DFT results

We ran rev-vdW-DF2 on the point defect Te$_\text{Se}$ (site 2 of 4) in 4Hc-TaSe$_{2}$ (1/24 substitution) (remark: doubtful: it includes the strain energy of another functional's geometry) and found that its substitution energy E$_{sub}$ is 0.7 eV.